DFT results

compound  case  theory  remark  result
free-standing 6-cation-layer film of hexagonal P-3m1 La₂O₃ with (0001) faces  indexed on a 3.9 × 3.9 × 6.1 Å cell, 2×2 cell, bare, doped with 2 N for O and 1 O vacancy per 53 Å² cell, dopants in the second cation layer  r²SCAN+rVV10  not checked against measurements  mean change on doping in the bond vectors of cation layer 1, counted from the face near the dopants 0.71 Å; mean change on doping in the bond vectors of cation layer 2, counted from the face near the dopants 0.61 Å; mean change on doping in the bond vectors of cation layer 3, counted from the face near the dopants 0.14 Å; mean change on doping in the bond vectors of cation layer 4, counted from the face near the dopants 0.05 Å; mean change on doping in the bond vectors of cation layer 5, counted from the face near the dopants 0.03 Å; mean change on doping in the bond vectors of cation layer 6, counted from the face near the dopants 0.03 Å
Pca2_1 Hf₀.₅Zr₀.₅O₂ (001) slab in vacuum (6 cation layers)  c as polar axis, alternating Hf and Zr planes, 1×2 cell, positive face terminated by 2 OH⁻ and negative face by 2 H⁺, 2 Lu for Hf with 1 O vacancy per cell of 53 Å², dopants in the outermost cation layer on the negative side  r²SCAN+rVV10  not checked against measurements  mean change on doping in the bond vectors of cation layer 1, counted from the polarization's positive face 0.01 Å; mean change on doping in the bond vectors of cation layer 2, counted from the polarization's positive face 0.01 Å; mean change on doping in the bond vectors of cation layer 3, counted from the polarization's positive face 0.02 Å; mean change on doping in the bond vectors of cation layer 4, counted from the polarization's positive face 0.06 Å; mean change on doping in the bond vectors of cation layer 5, counted from the polarization's positive face 0.25 Å; mean change on doping in the bond vectors of cation layer 6, counted from the polarization's positive face 0.46 Å
unsupported (001) nanosheet comprising 6 cationic layers of m-Hf₀.₅Zr₀.₅O₂ (P21/c)  layer-ordered Hf/Zr, (2×1) surface cell, no adsorbates, 2 Ga on Hf sites with 1 O vacancy per 53 Å² cell, dopants in the middle layers  r²SCAN+rVV10  not checked against measurements; the doped film is only metastable  mean doping-induced bond-vector change in cation layer 1 from the face with the higher pre-doping vacuum level 0.25 Å; mean doping-induced bond-vector change in cation layer 2 from the face with the higher pre-doping vacuum level 0.34 Å; mean doping-induced bond-vector change in cation layer 3 from the face with the higher pre-doping vacuum level 0.53 Å; mean doping-induced bond-vector change in cation layer 4 from the face with the higher pre-doping vacuum level 0.30 Å; mean doping-induced bond-vector change in cation layer 5 from the face with the higher pre-doping vacuum level 0.09 Å; mean doping-induced bond-vector change in cation layer 6 from the face with the higher pre-doping vacuum level 0.05 Å
Pca2_1 ZrO₂ (010) slab in vacuum (6 cation layers)  strontium substituted for zirconium in the outermost cation layer, 1 Sr and 1 oxygen vacancy per 54 Å² (2×1) cell, bare surfaces, polar axis along c  r²SCAN+rVV10  not checked against measurements  mean change on doping in the bond vectors of cation layer 1, counted from the face near the dopants 0.74 Å; mean change on doping in the bond vectors of cation layer 2, counted from the face near the dopants 0.19 Å; mean change on doping in the bond vectors of cation layer 3, counted from the face near the dopants 0.06 Å; mean change on doping in the bond vectors of cation layer 4, counted from the face near the dopants 0.03 Å; mean change on doping in the bond vectors of cation layer 5, counted from the face near the dopants 0.01 Å; mean change on doping in the bond vectors of cation layer 6, counted from the face near the dopants 0.01 Å